At the r2SCAN+rVV10 level, a (001) slab of PtO (platinum monoxide) (P42/mmc) shows a surface energy σ of 1.41 J m⁻².
At the r2SCAN+rVV10 level, a (10-14) slab of BiNaSe2 (R-3m) shows a surface energy σ of 0.39 J m⁻².
At the r²SCAN level, a (10-11) slab of MgLi4Ge (P-3m1) shows a surface energy σ of 0.54 J m⁻².
At the r²SCAN level, the (212) surface of CoAlGe (Pnma) shows a surface energy σ of 1.37 J m⁻².
At the r²SCAN level, a (010) slab of FeMnSi2 (P21) shows a surface energy σ of 1.88 J m⁻².
At the r²SCAN level, a (10-11) slab of AlLu3O6 (R-3) shows a surface energy σ of 1.58 J m⁻².
At the r²SCAN level, a (001) slab of SrNb2O6 (strontium metaniobate) (C2/c) shows a surface energy σ of 0.53 J m⁻².
According to r²SCAN, the (011) surface of Ba2CaO3 (Fddd) has a surface energy σ of 0.54 J m⁻².
According to r2SCAN+rVV10, the (21-30) surface of wurtzite CdS (P63mc) has a surface energy σ of 0.55 J m⁻².
At the r²SCAN level, the (10-11) surface of Li6AgCd2 (R-3m) shows a surface energy σ of 0.66 J m⁻².
At the r²SCAN level, a (041) slab of Ni3Co2Th (Cmmm) shows a surface energy σ of 2.10 J m⁻².
According to r2SCAN+rVV10, the (311) surface of SF6 (C2/m) has a surface energy σ of 0.12 J m⁻².
According to r²SCAN, a (10-1) slab of AlInCu2Se3S (P1) has a surface energy σ of 0.46 J m⁻².
According to r²SCAN, the (001) surface of Ta3AlC (Cmcm) has a surface energy σ of 2.56 J m⁻².
At the r²SCAN level, a (210) slab of YAsTe (Pnma) shows a surface energy σ of 0.75 J m⁻².
At the r²SCAN level, a (211) slab of Ba2O5S (I4/mcm) (remark: perhaps lowered by a distortion) shows a surface energy σ of 0.26 J m⁻².
At the r²SCAN level, a (210) slab of CaMgSi (calcium magnesium silicide) (Pnma) shows a surface energy σ of 0.94 J m⁻².
According to r²SCAN, the (0001) surface of BaSrCa2Si2O8 (P-3) (remark: may be polar) has a surface energy σ of 1.69 J m⁻².
According to r²SCAN, the (10-12) surface of ThCu2Sn (P63/mmc) has a surface energy σ of 1.34 J m⁻².
According to r²SCAN, a (100) slab of GaCo2Fe8 (C2/m) has a surface energy σ of 2.27 J m⁻².
According to r²SCAN, the (101) surface of Li2InAlS4 (I-4) has a surface energy σ of 0.62 J m⁻².
According to r²SCAN, a (105) slab of Y3GeSe2 (Immm) has a surface energy σ of 0.76 J m⁻².
At the r²SCAN level, a (10-11) slab of Ga2TaZr3N2 (P3m1) shows a surface energy σ of 1.60 J m⁻².
According to r2SCAN+U, a (010) slab of NiTeO4 (P21/c) has a surface energy σ of 1.16 J m⁻².